Computed values

rhombohedral LiBa<sub>3</sub>PtO<sub>6</sub> (R-3c) / r2SCAN / quadrupole coupling size (Ba) 62.5 MHz / highest NQR line (Ba) 33.7 MHz / field gradient Vzz (O) 10.8 ×10²¹ V/m² / field gradient's asymmetry (O) 0.00 / quadrupole coupling size (O) 6.66 MHz / highest NQR line (O) 2.00 MHz
orthorhombic Mg<sub>14</sub>ZnSb (Amm2) / r2SCAN / quadrupole coupling size (Sb) 41.5 MHz / highest NQR line (Sb) 11.9 MHz
orthorhombic RuPtGaAl (Pmmm) / r2SCAN / quadrupole coupling size (Ga) 13.8 MHz / highest NQR line (Ga) 7.81 MHz / field gradient Vzz (Al) 0.92 ×10²¹ V/m² / field gradient's asymmetry (Al) 0.17 / quadrupole coupling size (Al) 3.25 MHz / highest NQR line (Al) 0.969 MHz
Zr2Co2Al (Cmmm) / r2SCAN / quadrupole coupling size (Co) 70.3 MHz / highest NQR line (Co) 14.4 MHz / field gradient Vzz (Al) -4.44 ×10²¹ V/m² / field gradient's asymmetry (Al) 0.46 / quadrupole coupling size (Al) 15.7 MHz / highest NQR line (Al) 4.55 MHz
rhombohedral LaNiZn<sub>2</sub> (R3m) / r2SCAN / quadrupole coupling size (Ni) 34.3 MHz / highest NQR line (Ni) 17.1 MHz
hexagonal SrNi<sub>2</sub>Pt<sub>3</sub> (P6/mmm) / r2SCAN / quadrupole coupling size (Ni) 11.9 MHz / highest NQR line (Ni) 5.95 MHz
monoclinic Ba<sub>2</sub>MgAg<sub>6</sub>In (C2/m) / r2SCAN / quadrupole coupling size (Mg) 10.0 MHz / highest NQR line (Mg) 2.97 MHz / field gradient Vzz (In) 7.55 ×10²¹ V/m² / field gradient's asymmetry (In) 0.05 / quadrupole coupling size (In) 141 MHz / highest NQR line (In) 23.5 MHz
orthorhombic C<sub>10</sub>H<sub>4</sub>ClNO<sub>2</sub>S<sub>2</sub> (Pnma) / r2SCAN+rVV10 / quadrupole coupling size (Cl) 12.9 MHz / highest NQR line (Cl) 6.74 MHz
hexagonal Mg<sub>2</sub>CoGe (P6<sub>3</sub>/mmc) / r2SCAN / quadrupole coupling size (Co) 3.92 MHz / highest NQR line (Co) 0.839 MHz / field gradient Vzz (Ge) 16.9 ×10²¹ V/m² / field gradient's asymmetry (Ge) 0.00 / quadrupole coupling size (Ge) 80.0 MHz / highest NQR line (Ge) 13.3 MHz
Mg3Ni2IrIn3 (P-62m) / r2SCAN / quadrupole coupling size (Ni) 6.73 MHz / highest NQR line (Ni) 3.37 MHz / field gradient Vzz (In) 6.39 ×10²¹ V/m² / field gradient's asymmetry (In) 0.36 / quadrupole coupling size (In) 119 MHz / highest NQR line (In) 19.7 MHz
monoclinic LiSrGdS<sub>3</sub> (C2/m) / r2SCAN / quadrupole coupling size (Sr) 23.7 MHz / highest NQR line (Sr) 3.94 MHz / field gradient Vzz (Gd) -2.02 ×10²¹ V/m² / field gradient's asymmetry (Gd) 0.54 / quadrupole coupling size (Gd) 62.0 MHz / highest NQR line (Gd) 32.5 MHz
tetragonal LiBiO<sub>2</sub> (P4/nmm) / r2SCAN+rVV10 / quadrupole coupling size (Bi) 846 MHz / highest NQR line (Bi) 141 MHz
monoclinic C<sub>10</sub>H<sub>12</sub>N<sub>8</sub>S<sub>2</sub>Zn (C2/c) / r2SCAN+rVV10 / quadrupole coupling size (S) 33.9 MHz / highest NQR line (S) 17.0 MHz
triclinic KGe<sub>2</sub>VCl<sub>8</sub> (P-1) / r2SCAN+U+rVV10 / quadrupole coupling size (Ge) 82.0 MHz / highest NQR line (Ge) 13.6 MHz / field gradient Vzz (V) -7.71 ×10²¹ V/m² / field gradient's asymmetry (V) 0.19 / quadrupole coupling size (V) 9.69 MHz / highest NQR line (V) 2.07 MHz
orthorhombic Na<sub>4</sub>Au<sub>2</sub>BiAs (Amm2) / r2SCAN / quadrupole coupling size (As) 75.6 MHz / highest NQR line (As) 37.9 MHz
triclinic C<sub>20</sub>H<sub>30</sub>MnN<sub>16</sub>O<sub>4</sub>S<sub>2</sub> (P-1) / r2SCAN+rVV10 / quadrupole coupling size (S) 34.8 MHz / highest NQR line (S) 17.4 MHz
La2Ni2Rh (Immm) / r2SCAN / quadrupole coupling size (Ni) 24.6 MHz / highest NQR line (Ni) 12.3 MHz / field gradient Vzz (Rh) -14.3 ×10²¹ V/m² / field gradient's asymmetry (Rh) 0.23
orthorhombic Ti<sub>6</sub>TaBi (Amm2) / r2SCAN / quadrupole coupling size (Bi) 80.9 MHz / highest NQR line (Bi) 12.6 MHz
tetragonal MnRhPdIn (I-4m2) / r2SCAN / quadrupole coupling size (In) 33.2 MHz / highest NQR line (In) 5.53 MHz
rhombohedral Sc<sub>4</sub>Hf<sub>3</sub>TiN<sub>8</sub> (R-3m) / r2SCAN / quadrupole coupling size (Ti) 2.09 MHz / highest NQR line (Ti) 0.448 MHz
BaCaMgSb2 (barium calcium magnesium antimonide) (Cmc21) / r2SCAN+rVV10 / quadrupole coupling size (Ca) 1.37 MHz / highest NQR line (Ca) 0.294 MHz / field gradient Vzz (Mg) 0.87 ×10²¹ V/m² / field gradient's asymmetry (Mg) 0.78 / quadrupole coupling size (Mg) 4.17 MHz / highest NQR line (Mg) 1.14 MHz
tetragonal SrPtGe (I4<sub>1</sub>md) / r2SCAN / quadrupole coupling size (Ge) 30.5 MHz / highest NQR line (Ge) 4.70 MHz
monoclinic CaLaY<sub>2</sub>As<sub>4</sub> (P2/m) / r2SCAN+rVV10 / quadrupole coupling size (La) 5.95 MHz / highest NQR line (La) 1.20 MHz
monoclinic Ba<sub>6</sub>Ga<sub>2</sub>O (P2<sub>1</sub>/c) / r2SCAN / quadrupole coupling size (O) 0.242 MHz / highest NQR line (O) 0.070 MHz
tetragonal Nb<sub>6</sub>VRu (I4/mmm) / r2SCAN / quadrupole coupling size (Ru) 8.28 MHz / highest NQR line (Ru) 2.48 MHz
trigonal Rb<sub>2</sub>CuRhBr<sub>6</sub> (P-3m1) / r2SCAN+rVV10 / quadrupole coupling size (Cu) 11.1 MHz / highest NQR line (Cu) 5.57 MHz / field gradient Vzz (Rh) 1.94 ×10²¹ V/m² / field gradient's asymmetry (Rh) 0.00 / field gradient Vzz (Br) 34.8 ×10²¹ V/m² / field gradient's asymmetry (Br) 0.33
orthorhombic BaLuCuS<sub>3</sub> (Cmcm) / r2SCAN / quadrupole coupling size (Lu) 291 MHz / highest NQR line (Lu) 62.2 MHz / field gradient Vzz (Cu) -1.30 ×10²¹ V/m² / field gradient's asymmetry (Cu) 0.61 / quadrupole coupling size (Cu) 6.94 MHz / highest NQR line (Cu) 3.68 MHz
monoclinic C<sub>16</sub>H<sub>8</sub>F<sub>2</sub>N<sub>2</sub>O<sub>2</sub> (P2<sub>1</sub>/c) / r2SCAN+rVV10 / quadrupole coupling size (N) 3.52 MHz / highest NQR line (N) 2.98 MHz / field gradient Vzz (F) 27.4 ×10²¹ V/m² / field gradient's asymmetry (F) 0.12
Sc3O3Se (R-3) / r2SCAN / quadrupole coupling size (O) 1.09 MHz / highest NQR line (O) 0.315 MHz / field gradient Vzz (Se) 4.47 ×10²¹ V/m² / field gradient's asymmetry (Se) 0.00
trigonal Fr<sub>2</sub>SnAs<sub>2</sub>S<sub>6</sub> (P-3m1) / r2SCAN+rVV10 / quadrupole coupling size (As) 156 MHz / highest NQR line (As) 77.9 MHz / field gradient Vzz (S) -15.8 ×10²¹ V/m² / field gradient's asymmetry (S) 0.97 / quadrupole coupling size (S) 26.5 MHz / highest NQR line (S) 15.2 MHz
rhombohedral Ba<sub>2</sub>Pd<sub>6</sub>AuBi (R-3) / r2SCAN / quadrupole coupling size (Pd) 162 MHz / highest NQR line (Pd) 48.0 MHz / field gradient Vzz (Bi) -23.7 ×10²¹ V/m² / field gradient's asymmetry (Bi) 0.00 / quadrupole coupling size (Bi) 241 MHz / highest NQR line (Bi) 40.2 MHz
orthorhombic BaIn<sub>2</sub>Se<sub>4</sub> (Cccm) / r2SCAN+rVV10 / quadrupole coupling size (In) 115 MHz / highest NQR line (In) 18.8 MHz